According to LDA, cubic trivanadium silicide has a near-Fermi-level density of states (DOS, window half-width ≈ 0.2 eV) of 1.480 states/eV per atom.
According to PET-OMAD-S (machine-learned potential), ScRh3 [Pm-3m] has a shear modulus (VRH average) of 82.40 GPa, an E_VRH of 215.9 GPa, a C11 of 253.0 GPa, a C12 of 157.8 GPa, a C44 of 119.0 GPa and a Poisson's ratio (Voigt–Reuss–Hill average) of 0.310.
At the TASK level, wurtzite aluminum nitride [P6_3mc] shows a calculated band gap of 5.8 eV. In the lab, it shows a band gap of 6.2 eV (2H, 300 K).
According to WC, InGaN2 [P-4m2] (remark: doubtful: it includes the strain energy of another functional's geometry) has a ΔH_f of -0.2 eV atom⁻¹.
According to PBEsol, silicon carbide [P3m1] has a shear modulus (VRH average) of 186.1 GPa, an E_VRH of 436.1 GPa, an energy relative to zinc blende of -0.17 meV atom⁻¹, a Poisson's ratio (Voigt–Reuss–Hill average) of 0.172 and a hardness (Vickers, empirical estimate) of 28.10 GPa. When SiC (phase not stated) is measured, the shear modulus is 170 GPa (polycrystal, 298 K), the Poisson's ratio is 0.19 (bulk value) and the Knoop hardness is 2480 kgf/mm², or 24.32 GPa (nominal value). When SiC (α, P63mc) is measured, the Young's modulus is 414 GPa (ceramic).
At the PBE level, HfZr2C2N [P3m1] shows a near-Fermi-level density of states (DOS, window half-width ≈ 0.2 eV) of 0.170 states/eV per atom.
According to PET-OMAD-S (machine-learned potential), TaMo2 [Fmmm] (remark: without LO-TO splitting) has a maximum zone-center phonon frequency (no LO-TO splitting) of 230 cm⁻¹.
At the PBEsol level, Ag [Fm-3m] shows an incompressibility of 121 GPa. When it is measured, the bulk modulus is 100 GPa (fcc, commercial purity).